First-principles data

With RPBE//r2SCAN+rVV10, we obtain for the etch step *PdCl + *Cl → PdCl2(g) (the Pd is an adatom, and takes Cl from the terrace) on Pd(111) with 1.0×10¹⁴ cm⁻² Cl adsorbed on the terrace (cell area 1.05 nm²) (remark: not checked against measurements; a higher saddle may lie on the way; its electronic state is in doubt) an energy barrier of 0.06 eV and a barrier for the reverse step, starting from the adsorbed products of 0.46 eV.

Calculations on the reaction La-O-H* + LaCp3 → La-O-La(C5H5)2* + CpH (next cycle's ligand exchange; following O-H* + LaCp3 → O-La(C5H5)2* + CpH and then O-La(C5H5)2* + H2O → O-La(C5H5)(OH)* + CpH and then O-La(C5H5)(OH)* + H2O → O-La(OH)2* + CpH; the grafted La is bonded to two O and two OH of the surface) on SiO<sub>2</sub>(101) (α-cristobalite, 4.9 single silanols/nm²) (simulation cell of area 1.63 nm²) with HSE06-D3(BJ)//r2SCAN+rVV10 (remark: r2SCAN+rVV10 missed its lab check on barriers; a higher saddle may lie on the way; the reference surface relaxed to a lower form; the starting fragment isn't quite the equation's) yield a transition-state energy above the adsorbed reactants of 0.94 eV, an energy of the activated complex with the isolated reactants taken as zero of -0.77 eV and a ΔE‡_rev (adsorbed products → TS) of 0.62 eV.

With rev-vdW-DF2//r2SCAN+rVV10, we obtain for the etch step *AlF + *O + HF(g) + HF(g) → *AlF-F + *O-H + HF(g) (HF splitting its H-F bond over AlF and O, with a second HF as the proton's relay) on a-Al<sub>2</sub>O<sub>3</sub> with 7.2 F atoms/nm² (at a site with one Al whose initial F bond is 1.78 Å and whose O bonds are 1.80, 1.88, 1.88 and 1.88 Å, lateral cell area 1.11 nm²) (remark: not checked against measurements; a higher saddle may lie on the way; a lower path may exist; one patch of a glass that a learned potential made; one site of one small amorphous model; the surface is metastable, as it has a lower form) an intrinsic activation barrier (referenced to the adsorbed reactants) of 0.52 eV, a transition-state energy minus the sum of the isolated reactant energies of -1.48 eV and a ΔE‡_rev (adsorbed products → TS) of 0.35 eV.

With RPBE//r2SCAN+rVV10, we obtain for the reaction Si-H* + SiH(NMe2)3 → Si-SiH(NMe2)2* + HNMe2 (ligand exchange on a hydrogen-ended surface) on Si(111), with one H on each top Si atom (1.15 nm² cell) (remark: not checked against measurements; a higher saddle may lie on the way; the saddle covers only part of the step) a transition-state energy above the adsorbed reactants of 1.75 eV, an energy of the activated complex with the isolated reactants taken as zero of 2.20 eV, a ΔE‡_rev (adsorbed products → TS) of 1.29 eV and an overall energy barrier including desorption (largest rise from any state to a subsequent one) of 2.20 eV.

Calculations on the ligand transfer F* + SiCl(CH3)3 → Cl* + SiF(CH3)3, which hands Cl to a top Mg atom (originally bonded to 5 F) on MgF2(110) (1.58 nm² cell) with RPBE//r2SCAN+rVV10 (remark: r2SCAN+rVV10 missed its lab check on barriers) yield a ΔE‡ relative to the adsorbed state of 1.00 eV, a relative energy of the transition state, with the separated reactants as zero of 1.01 eV and a barrier for the reverse step, starting from the adsorbed products of 0.43 eV.

Calculations on the reaction O-Hf(OtBu)3* + H2O → O-Hf(OH)(OtBu)2* + tBuOH (co-reactant's ligand exchange; following O-H* + Hf(OtBu)4 → O-Hf(OtBu)3* + tBuOH; the grafted Hf is bonded to two O of the surface) on hydroxylated monoclinic HfO<sub>2</sub>(-111) with 2.3 terminal and 2.3 bridging OH/nm² (surface supercell of 1.31 nm²) with RPBE//r2SCAN+rVV10 (remark: r2SCAN+rVV10 missed its lab check on barriers; a higher saddle may lie on the way; the barrier may be largely the molecule's release from another site; the saddle may be that of another motion) yield a transition-state energy relative to the adsorbed state of 1.08 eV, a ΔE‡ measured from the infinitely separated reactants of 0.52 eV and a ΔE‡_rev (adsorbed products) of 1.60 eV.

Calculations on the etch step CH2F2(g) → CH2F (on 1 As) + F (on 1 In) (CH2F2 breaking its C-F bond) on bare (110)-oriented InAs substrate (in-plane cell area of 1.57 nm²) with HSE06-D3(BJ)//r2SCAN+rVV10 (remark: not checked against measurements) yield an intrinsic activation barrier (referenced to the adsorbed reactants) of 1.11 eV, a transition-state energy minus the sum of the isolated reactant energies of 0.78 eV, a reverse activation energy of 1.43 eV and an overall activation barrier ΔE‡ (largest uphill difference between any state and a subsequent one) of 1.11 eV.

With RPBE//r2SCAN+rVV10, we obtain for the etch step (*Si)2(*SiF)GeF + HF(g) → (*Si)2GeF2 + *SiHF (HF breaking the Ge-Si dimer bond) on Si<sub>0.5</sub>Ge<sub>0.5</sub>(100)-(2×1), with one F on each dimer atom (Ge site with initial d(Ge–F) = 1.74 Å and d(Ge–Si) = 2.40, 2.41, 2.46 Å, 1.22 nm² supercell) (remark: r2SCAN+rVV10 missed its lab check on barriers; one random arrangement of the alloy) a ΔE‡ relative to the adsorbed state of 1.56 eV.

Calculations on the etch step (*Ge)SiHCl2 → *GeH + SiCl2(g) (SiCl2 leaving) on slab of Ge(111) whose top-layer atoms are each capped with one H (in-plane cell area of 1.25 nm²) with r2SCAN+rVV10 (remark: this method missed its lab check on barriers) yield a reaction barrier of 2.12 eV and an overall energy barrier (largest increase from any state to a subsequent one, including desorption) of 2.15 eV.

Calculations on the etch step (*N)Si(OH)3 + H2O(g) + H2O(g) → *NH + H2O(g) + Si(OH)4(g) (H2O breaking the last Si-N back bond, with a second H2O as the proton's relay; once the site has reacted with 2 H2O) on (0001) face of beta-Si<sub>3</sub>N<sub>4</sub> carrying 6.0 OH and 6.0 NH groups per square nanometer (in-plane cell area of 1.50 nm²) with HSE06-D3(BJ)//r2SCAN+rVV10 with a CCSD(T) cluster correction (remark: r2SCAN+rVV10 missed its lab check on barriers; a higher saddle may lie on the way; the reference surface relaxed to a lower form; the surface is metastable, as it has a lower form) yield an intrinsic activation barrier (referenced to the adsorbed reactants) of 2.20 eV, a transition-state energy minus the sum of the isolated reactant energies of 1.13 eV and a ΔE‡_rev (adsorbed products → TS) of 2.56 eV.

With r2SCAN+rVV10, we obtain for the etch step NF3(g) → F (on 1 In) + NF2 (on 1 As) (NF3 breaking its N-F bond) on bare (110)-oriented In<sub>0.5</sub>Ga<sub>0.5</sub>As substrate (in-plane cell area of 1.46 nm²) (remark: not checked against measurements; the alloy is an ordered stand-in) an intrinsic activation barrier (referenced to the adsorbed reactants) of 0.07 eV, a transition-state energy minus the sum of the isolated reactant energies of -0.16 eV, a reverse activation energy of 1.68 eV and an overall activation barrier ΔE‡ (largest uphill difference between any state and a subsequent one) of 0.07 eV.

Calculations on the etch step (*Si)3CH + H(g) → (*Si)2CH2 + *Si• (H• breaking the C-Si back bond, from the C side) on (000-1)-oriented 4H-SiC in which every outermost carbon atom carries one hydrogen atom (in-plane cell area of 0.98 nm²) with HSE06-D3(BJ)//r2SCAN+rVV10 with a ωB97M-V cluster correction (remark: r2SCAN+rVV10 missed its lab check on barriers; a lower path may exist; on the hexagonally stacked one of this polytype's two terraces; semilocal DFT tends to lower or remove radicals' barriers) yield an intrinsic activation barrier (referenced to the adsorbed reactants) of 1.29 eV, a transition-state energy minus the sum of the isolated reactant energies of 1.33 eV, a reverse activation energy of 0.74 eV and an overall activation barrier ΔE‡ (largest uphill difference between any state and a subsequent one) of 1.33 eV.

With ωB97M-V//r2SCAN+rVV10, we obtain for the reaction AsH2C(CH3)3(g) + Cl* → AsHC(CH3)3* + HCl(g) (exchange with a surface group; the molecule's H atom bonds to the surface group's Cl atom, and the rest of the molecule stays on the surface) at a surface Ga atom at the trench's edge on otherwise clean GaAs(001)-β2(2×4) (a neighbouring As bears H, 2.55 nm² cell) (remark: not checked against measurements; a higher saddle may lie on the way; a lower path may exist; the barrier may be largely the molecule's release from another site) a transition-state energy relative to the adsorbed state of 2.49 eV, a ΔE‡ measured from the infinitely separated reactants of 1.29 eV and a ΔE‡_rev (adsorbed products) of 1.54 eV.

Calculations on the reaction Al-O + H2O → Al-OH + H-O of one molecule with one Al-O bond in LaAlO<sub>3</sub> in non-crystalline form (for one 1.71 Å Al–O bond chosen for a low-energy transition state, attacked Al bonded to 4 O, leaving O bonded to 1 Al and 2 La at 128° and 130° to that bond) with r2SCAN+rVV10 (remark: barely checked against measurements; a learned potential made the glass; other bonds change too; probably about 0.2 eV too low, to judge by coupled cluster on molecules; the search is unsure in glasses with a metal; includes the molecule's move from another atom, where it may react more easily; the attacked bond doesn't fully break) yield a barrier height from the molecule's lowest-energy configuration adjacent to the bond of 0.29 eV.

With r2SCAN on r2SCAN+rVV10 geometries, we obtain for the reaction Si-O + H2S → Si-SH + H-O of one molecule with one Si-O bond in La<sub>2</sub>Si<sub>2</sub>O<sub>7</sub> in non-crystalline form (for one 1.61 Å Si–O bond chosen for a low-energy transition state, attacked Si bonded to 4 O, leaving O bonded to 1 Si and 2 La at 99° and 109° to that bond) (remark: barely checked against measurements; a learned potential made the glass; other bonds change too; probably about 0.2 eV too low, to judge by coupled cluster on molecules; the search is unsure in glasses with a metal; includes the molecule's move from another atom, where it may react more easily; the attacked bond doesn't fully break) a barrier height from the molecule's lowest-energy configuration adjacent to the bond of 0.51 eV.

Calculations on the reaction GaCH3(g) + NH2* → NH(GaH(CH3))* (insertion in a surface bond) at a surface In atom on H-precovered InN(0001), reaction site excepted (H-covered to 0.75 monolayer, next to an H-covered In, 1.30 nm² periodic surface cell) with r2SCAN+rVV10 (remark: not checked against measurements; its electronic state is in doubt; the path was followed in a higher electronic state; the surface has already gained unpaired spins; the surface rearranged as it relaxed) yield a transition-state energy relative to the adsorbed state of 1.58 eV.

Calculations on the reaction Nb-O + NH3 → Nb-NH2 + H-O of one molecule with one Nb-O bond in Nb<sub>2</sub>O<sub>5</sub> in non-crystalline form (site selected as typical, Nb–O distance 2 Å, first shell of 6 O for the attacked Nb and 2 Nb for the leaving O, Nb–O–Nb = 148°) with PBE0-D3(BJ) on r2SCAN+rVV10 geometries (remark: barely checked against measurements; a learned potential made the glass; other bonds change too; probably about 0.2 eV too low, to judge by coupled cluster on molecules; the search is unsure in glasses with a metal; includes the molecule's move from another atom, where it may react more easily; the attacked bond doesn't fully break) yield a barrier height from the molecule's lowest-energy configuration adjacent to the bond of 2.47 eV.

With rev-vdW-DF2 on r2SCAN+rVV10 geometries, we obtain for the reaction Si-O + H2O → Si-OH + H-O of one molecule with one Si-O bond in TiSi<sub>2</sub>O<sub>6</sub> in non-crystalline form (local geometry of one site picked for a low-energy final state: 1.64 Å bond from the attacked Si (4 O ligands) to the leaving O (bound to 1 Si and 1 Ti, 140° apart)) (remark: barely checked against measurements; a learned potential made the glass; other bonds change too; probably about 0.2 eV too low, to judge by coupled cluster on molecules; the search is unsure in glasses with a metal; includes the molecule's move from another atom, where it may react more easily) a barrier height from the molecule's lowest-energy configuration adjacent to the bond of 1.17 eV.

With rev-vdW-DF2//r2SCAN+rVV10, we obtain for the reaction PH3(g) → PH2* + H* (dissociative adsorption; PH2 goes to the Ga atom and H to the N atom) at two bonded surface atoms (bare Ga and bare N) on clean (10-10)-oriented GaN surface (surface supercell of 1.32 nm²) (remark: r2SCAN+rVV10 missed its lab check on barriers) a transition-state energy relative to the adsorbed state of 0.81 eV, a ΔE‡ measured from the infinitely separated reactants of -0.10 eV and a reverse activation energy of 2.09 eV.

Calculations on the etch step (*N)(*O)2SiF + HF(g) + HF(g) → (*N)(*O)SiF2 + *OH + HF(g) (HF breaking the Si-O back bond, with a second HF as the proton's relay) on amorphous Si2N2O with 1.7 NH2, 3.4 OH and 3.4 NH per nm² (at the Si that starts bonded to F at 1.59, O at 1.62, O at 1.62 and N at 1.70 Å, whose 1.62 Å bond breaks, 1.18 nm² cell) with r2SCAN+rVV10 (remark: this method missed its lab check on barriers; its edge-sharing tetrahedra may be unusually reactive; one patch of a glass that a learned potential made; one site of one small amorphous model; the surface is metastable, as it has a lower form) yield an intrinsic activation barrier (referenced to the adsorbed reactants) of 1.08 eV, a transition-state energy minus the sum of the isolated reactant energies of -0.46 eV and a ΔE‡_rev (adsorbed products → TS) of 0.71 eV.

Calculations on the ligand transfer F* + HCOOH → HCOO* + HF, which hands HCOO to a top Zr atom (originally bonded to 5 F and 3 O) on fluorinated m-ZrO<sub>2</sub>(-111) with 18.0 F/nm² (cell area 1.33 nm²) with r2SCAN+rVV10 (remark: this method missed its lab check on barriers; the starting site has a lower form; the surface is metastable, as it has a lower form) yield a ΔE‡ relative to the adsorbed state of 0.82 eV, a relative energy of the transition state, with the separated reactants as zero of -0.41 eV and a barrier for the reverse step, starting from the adsorbed products of 0.01 eV.

With rev-vdW-DF2//r2SCAN+rVV10, we obtain for the reaction S (adatom) + Si (top layer) → S (top layer) + Si (adatom) (an adatom's exchange into the top layer) on clean Si(001)-2×1, strained by +3.0% in its plane (2.51 nm² cell) (remark: not checked against measurements; a bare dimer is flat rather than buckled in some state; a lower path may exist; a structure isn't fully relaxed; on this stretched face a flat dimer may be lower) an activation barrier from an intermediate of 1.96 eV and a reverse activation energy of 0.88 eV.

Calculations on the etch step *TiF + *F → TiF2(g) (the Ti is an adatom, and takes F from the terrace) on Ti(0001) with 3.4 F per nm² on its terrace (1.19 nm² cell) with RPBE//r2SCAN+rVV10 (remark: not checked against measurements; its electronic state is in doubt; r2SCAN+rVV10's magnetism here may be an artefact) yield an energy barrier of 0.53 eV and a barrier for the reverse step, starting from the adsorbed products of 0.33 eV.

With HSE06-D3(BJ)//r2SCAN+rVV10, we obtain for the reaction O-InMe2* + O3 → O-InMe(CH2-OOOH)* (oxidant's insertion; following O-H* + InMe3 → O-InMe2* + CH4; the grafted In is bonded to one O and one OH of the surface) on hydroxylated bixbyite In<sub>2</sub>O<sub>3</sub>(111), OH_br density = 3.4 nm⁻² (br = bridging) (surface supercell of 1.78 nm²) (remark: not checked against measurements; a higher saddle may lie on the way; a lower path may exist; one determinant describes ozone poorly) a transition-state energy relative to the adsorbed state of 0.99 eV, a ΔE‡ measured from the infinitely separated reactants of 0.35 eV, a reverse activation energy of 2.74 eV and an E<sub>a</sub>,overall (largest energy increase from any state to a later one) of 0.99 eV.